Simulation summary

At the r2SCAN ΔSCF on r2SCAN+rVV10 geometries level, a surface Ir atom (bonded to 9 Ir, and to O of the adsorbate; 1.2 Å below the adsorbate-free surface's top heavy atom; one of 2 alike) beside reacted EtCOOH (split into C3H5O (on Ir and O) and OH (on Ir)) on Ir(111), with a quarter layer of O in fcc hollows (2×2) (coverage 0.98 per nm²) (remark: its lab check passed, but had no case like this; other products may be lower) shows a core-level Ir 4f7/2 binding energy (from the Fermi level, calibrated to one measured line) of 60.75 eV, a core-level Ir 4f7/2 binding-energy shift (relative to the substrate's own line) of -0.06 eV, an initial-state part of the Ir 4f7/2 shift (relative to the substrate's own line) of -0.08 eV and a final-state (screening) part of the Ir 4f7/2 shift (relative to the substrate's own line) of 0.02 eV.